| Compound | Space group | Theory | Result |
|---|---|---|---|
| YH2Se2Br | P21/m | r²SCAN | mean electron mass 0.76 electron masses |
| hexagonal Al1 Na1 Zn4 | No. 187 | PBEsol | resistivity at 300 K 16.5 μΩ cm |
| tetragonal Be2 Pd1 S3 | No. 115 | PBEsol, harmonic | lowest optical phonon at Γ (negative if imaginary) by PBEsol 61 cm⁻¹; highest phonon at Γ without the LO shift by PBEsol 654 cm⁻¹; lowest phonon among the waves that double the cell (negative if imaginary) by PBEsol 24 cm⁻¹; most imaginary phonon (negative, or 0 if there is none) by PBEsol 0 cm⁻¹; top of the phonon spectrum by PBEsol 657 cm⁻¹; mean phonon frequency by PBEsol 350 cm⁻¹ |
| Cs2RbSbO3 | P213 | r²SCAN | bulk modulus 20 GPa; shear modulus 10 GPa; Young's modulus 25 GPa |